Calculated properties

amorphous In-Zn oxide (In:Zn = 1:5), O atom (neighbours Zn at 1.98 Å (which has 4 O), Zn at 2.05 Å (4 O), Zn at 2.05 Å (4 O), In at 2.22 Å (5 O); 2.46 Å from the defect) at an O vacancy (charge +2; the missing O was bonded to 1 In and 3 Zn; nearest metals Zn at 2.2 Å, In at 2.3 Å, Zn at 2.3 Å, Zn at 2.5 Å and Zn at 3.3 Å), 1 eV broadening, energy scale calibrated to ZnO's measured peak | r2SCAN with a full core hole (remark: such values missed their lab check; a learned potential made the glass) | X-ray absorption onset E_onset at the O K edge (0.25 Mb criterion): 531.84 eV | O K-edge XAS centroid (528–548 eV): 538.19 eV | E_peak of the O K-edge absorption (single peak): 535.3 eV
clean Si0.5Ge0.5(100)-p(2×2) surface with buckled dimers, one impact of a neutral 35 eV Ar atom, normally incident, aimed 0.80 Å from a top-layer Ge atom and 1.81 Å from one 1.5 Å deep, substrate temperature 0 K, depths relative to the highest substrate atom, negative above it | r2SCAN molecular dynamics (remark: one trajectory, not a mean) | kinetic energy (KE) of the substrate atoms at a simulation time of 224.9 fs: 9.11 eV | kinetic energy (KE) of the substrate atoms at a simulation time of 434.9 fs: 7.97 eV
a-InGaZnO4 (6.9 OH/nm²), band of the Ga-O stretch of O bonded to Ga and Si (one mode per cell) at the reacting site before the step O-H* + O-SiH2(NEt2)* → (O)2SiH2* + HNEt2 (earlier: SiH2(NEt2)2 binds at O-H and loses NEt2 as HNEt2), simulation cell of 1.2 nm² | DFT (PBEsol) (remark: such values missed their lab check in r2SCAN+rVV10; one small patch, and a learned potential made the glass) | harmonic vibrational wavenumber ν̃: 566 cm⁻¹
intermediate of the gas-phase ligand exchange Sc(N(CH3)2)3 + Al(CH3)3 → Sc(N(CH3)2)2(CH3) + Al(N(CH3)2)(CH3)2, on the singlet surface, new bonds made with the old ones still present | PBE0-D3(BJ)//ωB97X-D3(BJ) (remark: not checked against measurements) | H − H(separated reactants) at 298 K: -194.1 kJ/mol
In-Ga-Zn oxide (amorphous, 5:1:3 metal atomic ratio), In atom (bonded to 5 O; 3.93 Å from the defect) at an O vacancy holding one H (charge -1; as H on metal; the missing O was bonded to 3 In and 1 Zn; nearest metals In at 2.0 Å, In at 2.0 Å, Zn at 2.3 Å, In at 2.5 Å and In at 3.7 Å) | DFT (r2SCAN) (remark: not checked against measurements; a learned potential made the glass; it may ionize in a larger cell; metals trap two of the electrons, and in HSE06 such forms are almost never as stable as charge +1; without the cell's charged background, about 0.2 eV higher per unit of positive charge; with the core hole its sign may differ) | In 1s binding energy shift without final-state effects, relative to the In average in the defect-free film: 0.52 eV | initial-state ΔBE(In 1s) vs. the same atom without the defect: -0.03 eV
amorphous In-Ga oxide (In:Ga = 2:1), O atom (neighbours Ga at 1.99 Å (which has 6 O), In at 2.22 Å (4 O), In at 2.23 Å (6 O), In at 2.36 Å (4 O); 2.64 Å from the defect) at interstitial H (charge -1; as H on metal; nearest metals In at 1.8 Å, In at 2.0 Å, Ga at 2.4 Å, Ga at 3.3 Å and Ga at 3.6 Å) | LAK on r2SCAN geometries (remark: such values missed their lab check; a learned potential made the glass; usually not the lowest form at this charge; the sign means little, as η is near 1) | electric quadrupole coupling constant C_Q of the O-17 nucleus: -2.64 MHz | ηQ: 0.89
amorphous In-Ga-Zn oxide (In:Ga:Zn = 3:1:1), mean spectrum of 8 random O atoms, defect-free, quenched sample 8, 1 eV broadening, energy scale calibrated to ZnO's measured peak | LAK with a full core hole on r2SCAN geometries (remark: not checked against measurements; a learned potential made the glass) | O K-edge XANES peak cross-section (only peak): 0.91 Mb
ScSi(010) slab with one Ga atom substituted at the Si site 2.1 Å below its Sc-terminated surface, cell axes ordered c < a < b | BEEF-vdW on rescaled rev-vdW-DF2 geometries (remark: the same calculation in rev-vdW-DF2 missed its lab check on pure metals; run without spin, though it may be magnetic) | reaction energy of Ga-for-Si substitution by GaH3 gas, with 3/2 H2(g) and solid Si as by-products: -0.99 eV | segregation energy E_seg with respect to the same type of site at a depth of 5.4 Å (negative if this site is favoured): -0.10 eV
CH3CH2OH adsorbed on Mo(110) precovered with 3.6 PF3 per nm², 1.12 nm² cell | rev-vdW-DF2 | sum of net atomic Bader charges over the adsorbate: 0.07 e | work function change upon adsorption, ΔΦ: -0.45 eV | upper end of the adsorbate's harmonic vibrational spectrum: 3410 cm⁻¹
wurtzite GaN (P63mc), Mg_Ga-Cd_Ga, charge -1, spin 1/2, about Cs symmetry, nucleus: N with 3 Ga at 1.90 to 1.93 Å and 1 Cd at 2.15 Å, 3.49 Å from the atom with the most spin, mean of 2 alike | hybrid DFT (HSE06) | ¹⁴N HFC principal value Aii (lowest in magnitude): -0.47 MHz | principal component of A(¹⁴N) with the second-largest magnitude: -0.51 MHz | A(¹⁴N) principal value (largest in magnitude): 9.24 MHz | core contribution to A_iso(¹⁴N): -3.24 MHz
amorphous Ga-Zn oxide (Ga:Zn = 2:1), O atom (neighbours Ga at 1.80 Å (which has 4 O), Ga at 1.89 Å (3 O), Zn at 1.93 Å (4 O); 2.68 Å from the defect) at interstitial H (charge -1; as H on metal; nearest metals Ga at 1.6 Å, Ga at 3.3 Å, Ga at 3.4 Å, Ga at 3.5 Å and Ga at 3.5 Å) | LAK on r2SCAN geometries (remark: such values missed their lab check; a learned potential made the glass; usually not the lowest form at this charge) | electric quadrupole coupling constant C_Q of the O-17 nucleus: 5.39 MHz | ηQ: 0.39
a free-standing (10-10) film of 6 cation layers cut from wurtzite (P63mc) ZnO, 2×1 cell, bare, doped with 1 Be for Zn per 34 Å² cell, dopants in the second cation layer | PBEsol on r2SCAN+rVV10 geometries (remark: the same calculation in r2SCAN+rVV10 missed its lab check) | segregation energy of Be from the film's middle, negative if favorable: -0.039 eV per Be
pristine Pd(111), Mo atom (in Cl4Mo; bonded to 4 Cl, and to 4 Pd of the surface) of the adsorbed product of the step MoCl5 → MoCl4* + Cl*, 0.95 nm⁻² coverage | RPBE ΔSCF on r2SCAN+rVV10 geometries (remark: not checked against measurements; may be in another magnetic state; the product may have lower forms; less sure for a transition metal in a compound) | Mo 3d5/2 core-level shift vs. Mo bonded to 6 C in gaseous molybdenum hexacarbonyl (adsorbate-free surface work function added): -1.09 eV
SiH2Cl2 on GaAs(110) with every top Ga capped by one OH and every top As capped by one H, coverage 0.74 per nm², reacted: split into SiOH3Cl (with OH from the surface, unbound) and Cl (on Ga), 1 Si-Cl bond opened | HSE06-D3//r2SCAN+rVV10 (remark: not checked against measurements; the surface is metastable, as it has a lower form; other products may be lower) | E_ads for reactive adsorption from the gas phase (negative if exothermic): -1.82 eV
hydroxylated monoclinic HfO2(001), with 7.6 bridging OH per nm², band of the antisymmetric Hf-O stretch of OH bonded to two Hf (mixed with the symmetric Hf-O stretch of OH bonded to two Hf; bend of OH bonded to two Hf; 4 modes per cell), 1.1 nm² cell | rev-vdW-DF2 (remark: such values missed their lab check in r2SCAN+rVV10; less sure, as it couples to atoms that were held) | intensity-weighted band center in the harmonic approximation: 509 cm⁻¹
In-Ga-Zn oxide (amorphous, 1:4:1 metal atomic ratio), O atom (bonded to 1 In and 3 Ga at 1.93 to 2.25 Å), defect-free quenched configuration #5 | DFT (r2SCAN) (remark: such values missed their lab check; a learned potential made the glass) | electric quadrupole coupling constant C_Q of the O-17 nucleus: 3.47 MHz | ηQ: 0.58